First-principles data

Crystal; Case; Theory; Remark; Harmonic vibrational frequency [cm-1]
bare Si(001)-2×1; band of the scissor of NH2 bonded to Si (one mode per cell) at the reacting site after the step NH3(g) → NH2* + H* (at the two atoms of one dimer (bare Si and bare Si)), simulation cell of 2.4 nm²; rev-vdW-DF2; the product may have lower forms; 1513